Computed values

1. adsorbate-free Ir(111), band of the bend of CH bonded to two C and Ir (mixed with the C-C stretch of CH bonded to two C and Ir; the 3rd highest in wavenumber of 5 such; 2 modes per cell) at the reacting site before the step C5H5* + H* → CpH (earlier: CpH dissociates at a bond to H), supercell cross-section 1.0 nm²: r²SCAN+rVV10 (remark: such values missed their lab check in r2SCAN+rVV10) lowest harmonic frequency in the band 1054 cm^-1, highest harmonic normal-mode frequency within the band 1070 cm^-1
2. amorphous Ga-Zn-O with Ga:Zn = 1:1, Ga atom (neighbours O at 1.82, 1.83, 1.83 and 1.98 Å; nearest metal Ga at 3.00 Å; 4.38 Å from the defect) at an O vacancy with one H 3.2 Å away (charge 0; as H on metal; the missing O was bonded to 2 Ga and 1 Zn; the metals nearest to the vacant site are Ga at 1.6 Å, Zn at 1.7 Å, Zn at 2.6 Å, Ga at 3.1 Å and Ga at 3.2 Å): HSE06 on r²SCAN geometries (remark: not checked against measurements; a learned potential made the glass; this method's Ga and In couplings were 30 to 70% too small in two measured radicals; the isotropic part lacks core polarization; this form is never the stable one in HSE06) ⁶⁹Ga Fermi-contact hyperfine constant 21.5 MHz, ⁶⁹Ga principal HFCC (smallest in magnitude) 20.0 MHz, ⁶⁹Ga HFC tensor principal value of intermediate magnitude 20.1 MHz, ⁶⁹Ga hyperfine principal value (largest in magnitude) 24.4 MHz
3. breaking of the Si-O bond in a cluster model of SiO$_2$, SiF$_3$-OSi(OH)$_3$, by H$_3$PO$_4$ with H$_3$O⁺ participation in the aqueous phase, reactants plus 3 explicit H2O, preformed etchant complex conc. 1 M, associative mechanism: ωB97M-V/SMD//B3LYP-D4 (remark: this method missed its lab check) activation free energy at 25 °C (largest rise from the reactants or any earlier minimum) 58.5 kJ/mol, common logarithm of the transition-state theory (TST) rate per bond per second with 1 molar pre-associated etchant at 25 °C 2.5
4. amorphous multicomponent oxide with In, Ga and Zn cations in a mole ratio of 2:1:3, O atom (bonded to 1 In, 1 Ga and 2 Zn; 2.76 Å from the defect) at interstitial H (charge -1; as H on metal; nearest metals Zn at 1.6 Å, In at 1.9 Å, Zn at 2.4 Å, Zn at 2.5 Å and Ga at 2.9 Å): r2SCAN meta-GGA (remark: not checked against measurements; a learned potential made the glass; usually not the lowest form at this charge; without the cell's charged background, about 0.2 eV higher per unit of positive charge; with the core hole its sign may differ) O 1s binding energy shift in the initial-state approximation, relative to the O mean in the pristine film 0.65 eV, initial-state chemical shift of the O 1s XPS binding energy from the same atom's defect-free value 0.01 eV
5. bare θ-TaN(0001), ending in Ta, ordered monolayer of the amine C10H6F17N (R-NH2 → RNH2*, R = 1H,1H,2H,2H-perfluorodecyl), 2.69 molecules per nm², 1 per cell: BEEF-vdW on rev-vdW-DF2 geometries (remark: not checked against measurements) surface work function prior to functionalisation 5.25 eV
6. amorphous multicomponent oxide with In, Ga and Zn cations in a mole ratio of 1:4:1, Ga atom (neighbours O at 1.78, 1.84 and 1.95 Å; nearest metal Zn at 2.56 Å; 1.5 Å from the defect) with the most spin in its sphere at an O vacancy with one H 3.7 Å away (charge 0; as H on metal; the missing O was bonded to 3 Ga; the metals nearest to the vacant site are Ga at 1.5 Å, Zn at 2.1 Å, Ga at 2.6 Å, Ga at 3.1 Å and In at 4.0 Å): LAK on r²SCAN geometries (remark: a learned potential made the glass; this form is never the stable one in HSE06) spin-up minus spin-down s-electron count in the atomic PAW sphere 0.066 electrons, on-site p spin magnetisation within the PAW radius 0.098 electrons, d-orbital spin population in the atom's PAW sphere 0.018 electrons
7. zinc-blende Si$_{0.5}$Ge$_{0.5}$ (space group F$\bar{4}$3m), H in an interstitial position next to a substitutional Sn impurity at the Ge site ($\mathrm{H_{i}}$–$\mathrm{Sn_{Ge}}$), an ordered alloy, charge 0, spin 1/2, about C3v symmetry, nucleus: Si with 1 H at 1.56 Å, 3 Ge at 2.39 Å and 1 Sn at 2.85 Å, 2.85 Å from the atom with the most spin: DD-PBE0 on HSE06 geometries (remark: this charge is never the stable one; sensitive to the k-mesh; the isotropic part lacks core polarization) ²⁹Si Fermi contact term -7.59 MHz, b(²⁹Si) (A∥ = a + 2b) 0.08 MHz
8. the reaction SiH3CH3* → CH3* + SiH3* on Si-terminated tetragonal MoSi2(112) precovered with 6.5 Br per nm², 1.24 nm² cell: harmonic transition-state theory on r²SCAN+rVV10//rev-vdW-DF2 (remark: the same calculation in rev-vdW-DF2 missed its lab check on clean surfaces' barriers; the surface itself rearranges; the layer has a lower arrangement that the search missed; the layer rearranges into a higher form than its reference, and a lower one may exist) log10 k$_f$(200 °C) in s⁻¹ -15.2, log10 k$_f$(300 °C) in s⁻¹ -10.7, log10 k$_f$(400 °C) in s⁻¹ -7.6
9. solid Mg(C6H8B)2 (C6H8B has SMILES CB1C=C[CH-]C=C1), molecular crystal, space group P21/c, 2 formula units per primitive cell: PBE0-D4//rev-vdW-DF2 (remark: the same calculation in rev-vdW-DF2 missed its lab check on differences between like compounds) static-lattice sublimation energy 83.9 kJ/mol, latent heat of sublimation at 298 K 78.1 kJ/mol, D4 London dispersion contribution to the sublimation energy (no vibrations) 85.7 kJ/mol
10. gaseous La(OMe), name: methoxolanthanum: G0W0@ωB97X-D3(BJ)//ωB97X-D3(BJ) (remark: not checked against measurements) vertical ionization energy from occupied level 1 (counted from the HOMO, degenerate levels as one) 5.3 eV, vertical ionization energy from occupied level 2 (counted from the HOMO, degenerate levels as one) 10.7 eV, vertical ionization energy from occupied level 3 (counted from the HOMO, degenerate levels as one) 14.5 eV, vertical ionization energy from occupied level 4 (counted from the HOMO, degenerate levels as one) 15.3 eV, vertical ionization energy from occupied level 5 (counted from the HOMO, degenerate levels as one) 21.4 eV, vertical ionization energy from occupied level 6 (counted from the HOMO, degenerate levels as one) 26.1 eV
11. amorphous multicomponent oxide with In, Ga and Zn cations in a mole ratio of 10:1:1, O atom (bonded to 3 In; 3.04 Å from the defect) at an O vacancy with one H 3.1 Å away (charge -1; as H on metal; the missing O was bonded to 4 In; the metals nearest to the vacant site are In at 1.7 Å, In at 1.9 Å, In at 2.2 Å, In at 3.1 Å and In at 3.7 Å): r2SCAN meta-GGA (remark: not checked against measurements; a learned potential made the glass; it may ionize in a larger cell; metals trap two of the electrons, and in HSE06 such forms are almost never as stable as charge +1; without the cell's charged background, about 0.2 eV higher per unit of positive charge; with the core hole its sign may differ) O 1s binding energy shift in the initial-state approximation, relative to the O mean in the pristine film -0.61 eV, initial-state chemical shift of the O 1s XPS binding energy from the same atom's defect-free value -0.07 eV
12. acid hydrolysis of the Si–O bond in the SiO$_2$ cluster model Si(OH)F$_2$-OSiH$_3$ by aqueous H$_3$O⁺, 4 additional explicit water molecules, 1 M etchant, associative mechanism: ωB97M-V/SMD//B3LYP-D4 (remark: this method missed its lab check; probably too high, as the hydronium must stay beside the bond) relative free energy of the product complex (PC) at 25 °C, with the sum of the isolated reactants set to zero 41.2 kJ/mol